RuOF₄* dissociation to RuOF₃* + F* on O/Ru(0001) with 9.8 O atoms/nm², 1.02 nm² surface supercell | harmonic transition-state theory on RPBE//rev-vdW-DF2 (remark: the layer rearranges into a higher form than its reference, and a lower one may exist; the barrier may be too high, as the path starts above the reactants' lowest state; the path may rise further; only an estimate, as no saddle converged; may be too fast, as any rise to the separated fragments isn't counted) | log10 k_fwd (s⁻¹) at 200 °C: 5.1 | log10 k_fwd (s⁻¹) at 300 °C: 6.4 | log10 k_fwd (s⁻¹) at 400 °C: 7.4